Computed values

[PET-OMat-S+D3(BJ) (machine-learned potential)] RuNbAs (F-43m): aggregate compressional wave velocity V_P = 5.614 km/s, transverse acoustic velocity v_T in polycrystalline form = 2.733 km/s, Debye temperature from elastic constants = 353.7 K
[EAM (force field)] Ni₂TiMg (Fm-3m): aggregate compressional wave velocity V_P = 5.887 km/s, transverse acoustic velocity v_T in polycrystalline form = 2.550 km/s, Debye temperature from elastic constants = 343.1 K
[PBEsol] Mg2Zn2CdS2Te3 (Cm): aggregate compressional wave velocity V_P = 3.997 km/s, transverse acoustic velocity v_T in polycrystalline form = 1.985 km/s, Debye temperature from elastic constants = 220.9 K
[PBEsol] PbSnMg₆NF (F-43m): aggregate compressional wave velocity V_P = 4.706 km/s, transverse acoustic velocity v_T in polycrystalline form = 2.643 km/s, Debye temperature from elastic constants = 336.7 K
[r2SCAN] IrRuNbMg (F-43m): aggregate compressional wave velocity V_P = 5.823 km/s, transverse acoustic velocity v_T in polycrystalline form = 3.248 km/s, Debye temperature from elastic constants = 434.5 K
[PBEsol] Rh₆W₂MoMg₃ (Cmmm): aggregate compressional wave velocity V_P = 5.336 km/s, transverse acoustic velocity v_T in polycrystalline form = 3.031 km/s, Debye temperature from elastic constants = 410.4 K
[LDA] Al₄InP₃As₂ (Imm2): aggregate compressional wave velocity V_P = 6.214 km/s, transverse acoustic velocity v_T in polycrystalline form = 3.493 km/s, Debye temperature from elastic constants = 414.1 K
[PBEsol] Al₂Sc₂InYN₆ (Cm): aggregate compressional wave velocity V_P = 8.230 km/s, transverse acoustic velocity v_T in polycrystalline form = 4.802 km/s, Debye temperature from elastic constants = 712.7 K
[PBEsol] CdZnBa (C2/m): aggregate compressional wave velocity V_P = 2.747 km/s, transverse acoustic velocity v_T in polycrystalline form = 1.352 km/s, Debye temperature from elastic constants = 150.2 K
[PBEsol] Na2InAlSeS3 (P1): aggregate compressional wave velocity V_P = 3.790 km/s, transverse acoustic velocity v_T in polycrystalline form = 1.819 km/s, Debye temperature from elastic constants = 208.4 K
[PET-OMAD-S (machine-learned potential)] GaMg₃ (Pm-3m): aggregate compressional wave velocity V_P = 4.822 km/s, transverse acoustic velocity v_T in polycrystalline form = 2.678 km/s, Debye temperature from elastic constants = 326.9 K
[r2SCAN] NiRhHg₃Mg (C2/m): aggregate compressional wave velocity V_P = 3.679 km/s, transverse acoustic velocity v_T in polycrystalline form = 1.940 km/s, Debye temperature from elastic constants = 238.1 K